formula; system; theory; remark; Hf 4f7/2 BE (vs. E_vac of the adsorbate-free surface, one-point calibration to experiment) [eV]
pristine (-111) facet of m-HfO2; "surface Hf atom (bonded to 6 O, and to Cl of the adsorbate; 1.3 Å below the adsorbate-free surface's top heavy atom; one of 2 alike) beside reacted Cl2 (split into Cl (on O) and Cl (on Hf)), surface coverage 0.76 nm⁻²"; r2SCAN ΔSCF on r2SCAN+rVV10 geometries; "its lab check passed, but had no case like this; its calibration, in a metal, may not carry over; other products may be lower; less sure for a transition metal in a compound"; 21.72
α-cristobalite SiO2(101) with 4.9 single silanols per nm²; "Hf atom (in C7H19HfN2O; bonded to O and 2 N, and to 2 O of the surface) of the adsorbed product of the step O-Hf(NEtMe)3* + MeOH → O-Hf(NEtMe)2(OMe)* + HNEtMe (earlier: Hf(NEtMe)4 binds at O-H and loses NEtMe as HNEtMe), coverage 0.61 per nm²"; HSE06 ΔSCF on r2SCAN+rVV10 geometries; "its lab check passed, but had no case like this; its calibration, in a metal, may not carry over; the product may have lower forms; less sure for a transition metal in a compound"; 21.08